DFT results

DFT (r2SCAN) predicts that trigonal Y3MgAl2 (space group P-3m1, #164) has an optical dielectric constant (real part, 633 nm) of 1.4 and an imaginary dielectric function ε2(633 nm) of 28.
DFT (r2SCAN) gives tetragonal Ni2RhGe (space group P4/mmm, #123) an optical dielectric constant (real part, 633 nm) of -3.7 and an imaginary dielectric function ε2(633 nm) of 32.